First-principles data

Crystal, Space group, Case, Theory, Remark, Result
Ca3Cu2, Immm, -, HISS, doubtful: it relaxed to a cell whose proportions differ from the given one's by over 8%, computed band gap 0.00 eV
KAlSeTe, I212121, -, r²SCAN, -, maximum first-shell Te–neighbour separation r_max 2.622 angstrom
MnFePtGa, F-43m, fixed MnFeNiGa cell, HSE06, doubtful, minimum optical phonon frequency ω_min at the Γ point (imaginary modes negative) -209.6 cm-1
TiNb2WN4, P3m1, -, r²SCAN, -, density of states within about 0.2 eV of the Fermi energy 0.274 states/eV per atom
ordered PdSi0.5Ge0.5S4, P-1, -, SCAN+rVV10, -, enthalpy of formation -0.48 eV per atom
ordered Hf0.25Ti0.75P, Pm-3m, -, PET-OMAD-S (machine-learned potential), -, enthalpy of formation -1.21 eV per atom
CoPt3, Pm-3m, -, r²SCAN, without LO-TO splitting, maximum zone-center phonon frequency (no LO-TO splitting) 199 cm-1
Zr2In, P63/mmc, -, vdW-DF-cx, -, atomic volume 21.7 Å^3/atom
ordered Hg0.4Mg0.6S0.8Se0.2, R3m, -, TPSSh, -, computed band gap 0.95 eV
A15 Cr3Ge, -, "-3% biaxial strain in (001), no Poisson relaxation", PET-OMAD-S (machine-learned potential), without LO-TO splitting, maximum zone-center phonon frequency (no LO-TO splitting) 383 cm-1
Ag2TlPO4, I-42m, -, HSE06, -, computed band gap 3.24 eV
HfCo5, Cmmm, -, LDA, -, density of states within about 0.2 eV of the Fermi energy 1.005 states/eV per atom; degree of spin polarisation around EF -42.78 %; maximum site-projected spin moment 1.265 Bohr magnetons
ordered In0.5Al0.5Te, I4/mcm, -, r²SCAN, -, atomic volume 31.3 Å^3/atom
BaSrCu3O5, Amm2, -, LDA, -, computed band gap 0.00 eV
Y2SiSe, I41/amd, -, MACE-MPA-0 (machine-learned potential), -, compression modulus 67 GPa
AgCu2AuSn2, I4mm, applied [110]–[001] shear of +1.8%, r²SCAN, -, minimum optical phonon frequency ω_min at the Γ point (imaginary modes negative) 44.92 cm-1
BeCu2BrCl3, Cm, biaxially strained by -1.6% in the (010) plane, PBEsol, -, strain energy 1.785 meV atom⁻¹; average of the two in-plane principal stresses (tension taken as positive) -0.891 GPa
Cs2HgSiSe4, I-42m, -, PET-OMat-S (machine-learned potential), without LO-TO splitting, maximum zone-center phonon frequency (no LO-TO splitting) 382 cm-1
GeTe2, I4/mcm, -, r²SCAN, -, highest zone-center phonon frequency of the computed cell 169.3 cm-1
Ag2ZnSiS4, I-4, -, AM05, -, atomic volume 20.3 Å^3/atom
Al2GaB6, R-3m, -, r²SCAN+D4, -, atomic volume 8.7 Å^3/atom
HfTaAl2, P4/mmm, -, PBEsol, -, minimum optical phonon frequency ω_min at the Γ point (imaginary modes negative) 161.3 cm-1
Ca2Mg3Ga, R-3m, -, HSE06, -, atomic volume 26.2 Å^3/atom
NiAs-type ScTe, P63/mmc, +1% uniaxial strain along [1-100], r²SCAN, -, density of states within about 0.2 eV of the Fermi energy 0.783 states/eV per atom; strain energy 0.649 meV atom⁻¹; stress along the uniaxial loading direction (positive for tension) 0.610 GPa